Computed values

LiZrIn6 (P4/mmm); PET-MAD-S 1.6 (machine-learned potential); elastic constant C44 28.33 GPa; Poisson's ratio (Hill average) 0.302; longitudinal speed of sound in a polycrystal 3.570 km/s; transverse speed of sound in a polycrystal 1.900 km/s; elastic Debye temperature 224.7 K
Sn2Hg2ZnS5 (R3m); DFT (r2SCAN) (remark: without LO-TO splitting); highest zone-center phonon frequency 298 cm⁻¹
Ti8PbGe3 (Imm2); DFT (r2SCAN); volume 16.4 Å³ per atom
CsVTeSe2 (P-1); DFT (r2SCAN); density 4.617 g/cm³; mean distance to the nearest neighbour 2.649 Å; lattice constant a 6.565 Å; lattice constant b 7.655 Å; mean distance from Te to its 2 nearest neighbours 2.663 Å
Ge2Sn4Se5Te (P3m1), -1% biaxial strain parallel to (11-20); DFT (r2SCAN); strain normal to the (11-20) plane 0.545 %
Ti2RuMoN2 (Imm2); PET-OMAD-S (machine-learned potential) (remark: without LO-TO splitting); highest zone-center phonon frequency 612 cm⁻¹
In2AlAs3 (Imm2), cell parameters taken from In2AlP3; PBEsol+D3(BJ); theoretical band gap 0.84 eV
CoNi2Cd3 (P4/mmm); DFT (r2SCAN); formation energy 0.24 eV per atom